Simulation summary

When Hg3 S2 Se1 (space group P-3m1) is calculated with PET-OMAD-S (machine-learned potential), the cell volume per atom is 21.0 A^3/atom. When hcp lithium metal (space group P63/mmc) is calculated with LDA, the calculated VBM–CBM gap is 0.00 eV. Measurements on Li (bcc, Im-3m) find a band gap of 0 eV (a metal, no gap). When As2 B1 Ga1 (space group P-4m2) is calculated with r²SCAN, the Debye temperature from elastic constants is 466.4 K. We ran PET-OMat-S (machine-learned potential) on palladium cobalt silicide (PdCo3Si4) (space group Pm) and found that its formation energy from the elements is -0.51 eV/atom.